| crystal | space group | method | result | lab value |
|---|---|---|---|---|
| zircon-type BVO | - | DFT (r2SCAN) | ε_inf 5.34; wavenumber of the lowest optical phonon at the Γ point 65 cm^-1; wavenumber of the highest vibrational mode at the Brillouin zone center with TO–LO splitting 928 cm^-1 | - |
| K2 Se2 Te1 | #71 | DFT (r2SCAN) | ε_inf 7.26; wavenumber of the lowest optical phonon at the Γ point -25 cm^-1; wavenumber of the highest vibrational mode at the Brillouin zone center with TO–LO splitting 187 cm^-1 | - |
| quartz-type boron arsenate | - | DFT (r2SCAN) | ε_inf 3.07; lowest optical phonon frequency 87 cm^-1; wavenumber of the highest vibrational mode at the Brillouin zone center with TO–LO splitting 1130 cm^-1; width of the negative-permittivity region between 770 and 1250 cm⁻¹ 201 cm^-1 | - |
| thorium(IV) nitride | #166 | DFT (r2SCAN) | ε_inf 8.10 | - |
| RbCaBr3 | Pnma | DFT (r2SCAN) | ε_inf 2.86 | - |
| Cl3 In1 Pb1 | #161 | DFT (r2SCAN) | ε_inf 4.19; wavenumber of the lowest optical phonon at the Γ point 34 cm^-1; wavenumber of the highest vibrational mode at the Brillouin zone center with TO–LO splitting 240 cm^-1; average polar-mode frequency ⟨ω⟩ 54 cm^-1 | - |
| scheelite-type PWO | #88 | DFT (r2SCAN) | ε_inf 4.57; lowest optical phonon frequency 59 cm^-1; wavenumber of the highest vibrational mode at the Brillouin zone center with TO–LO splitting 918 cm^-1 | electronic permittivity 4.3 (single crystal, in the basal plane, 293 K, infrared reflectivity oscillator fit) |
| paraelectric hexagonal YGaO3 | - | DFT (r2SCAN) | ε_inf 3.90; wavenumber of the lowest optical phonon at the Γ point 105 cm^-1; wavenumber of the highest vibrational mode at the Brillouin zone center with TO–LO splitting 732 cm^-1; average polar-mode frequency ⟨ω⟩ 156 cm^-1 | - |
| Ba2 La1 O6 Ta1 | #12 | hybrid DFT (HSE06) | ε_inf 4.08; wavenumber of the lowest optical phonon at the Γ point 60 cm^-1; wavenumber of the highest vibrational mode at the Brillouin zone center with TO–LO splitting 793 cm^-1 | - |
| As2 K4 O1 Sr2 | #139 | DFT (r2SCAN) | ε_inf 5.68 | - |
| Ba1 F1 H1 O1 | #31 | DFT (r2SCAN) | ε_inf 2.39; wavenumber of the lowest optical phonon at the Γ point 53 cm^-1; wavenumber of the highest vibrational mode at the Brillouin zone center with TO–LO splitting 3651 cm^-1; average polar-mode frequency ⟨ω⟩ 91 cm^-1 | - |
| Au3 K3 Sb2 | #166 | DFT (r2SCAN) | ε_inf 9.83 | - |
| Sr2NF | R-3m | DFT (r2SCAN) | ε_inf 4.27; wavenumber of the lowest optical phonon at the Γ point 108 cm^-1; wavenumber of the highest vibrational mode at the Brillouin zone center with TO–LO splitting 481 cm^-1; average polar-mode frequency ⟨ω⟩ 149 cm^-1 | - |
| As6 Re3 Sn1 | #64 | DFT (r2SCAN) | ε_inf 22.65 | - |
| Ba2 O3 | #99 | DFT (r2SCAN) | ε_inf 3.56; wavenumber of the lowest optical phonon at the Γ point 66 cm^-1; wavenumber of the highest vibrational mode at the Brillouin zone center with TO–LO splitting 922 cm^-1; average polar-mode frequency ⟨ω⟩ 129 cm^-1 | - |
| F6 Pb2 Ra1 | #139 | DFT (r2SCAN) | ε_inf 2.87 | - |
| Ac1 Na1 O6 Ti2 | #38 | DFT (r2SCAN) | ε_inf 5.50; lowest optical phonon frequency 49 cm^-1; wavenumber of the highest vibrational mode at the Brillouin zone center with TO–LO splitting 913 cm^-1; frequency of Na vibrating in phase with its periodic images 120 cm^-1 | - |
| Cs1 Na1 Pb2 Te3 | #160 | DFT (r2SCAN) | ε_inf 9.28; wavenumber of the lowest optical phonon at the Γ point 27 cm^-1; wavenumber of the highest vibrational mode at the Brillouin zone center with TO–LO splitting 237 cm^-1 | - |
| Na2SiO3 | Cc | DFT (r2SCAN) | ε_inf 2.40 | - |
| Br1 Cl2 Na1 | #166 | DFT (r2SCAN) | ε_inf 3.07; wavenumber of the lowest optical phonon at the Γ point 93 cm^-1; wavenumber of the highest vibrational mode at the Brillouin zone center with TO–LO splitting 305 cm^-1 | - |
| matlockite-type lead fluorobromide | - | DFT (r2SCAN) | ε_inf 4.92 | - |
| defect chalcopyrite cadmium thioaluminate | - | DFT (r2SCAN) | ε_inf 4.65; wavenumber of the lowest optical phonon at the Γ point 91 cm^-1; wavenumber of the highest vibrational mode at the Brillouin zone center with TO–LO splitting 501 cm^-1; average polar-mode frequency ⟨ω⟩ 157 cm^-1 | - |
| ScMoO4 | C2/m | DFT (r2SCAN) | ε_inf 6.49 | - |
| As4 S1 Te3 | #15 | DFT (r2SCAN) | ε_inf 10.60 | - |